DFT results

Formula	Space group	Case	Functional	Result
HfZrSn$_2$Se$_8$ (hafnium zirconium tin selenide)	-	freestanding sheet, uniaxial Δa/a$_0$ = -2.4%, with a the shortest lattice vector	PBEsol	work function 5.76 eV
TiSi	Fm-3m	-	MACE-MPA-0 (machine-learned potential)	energy difference ΔE with respect to the Cmmm phase 99.95 meV per atom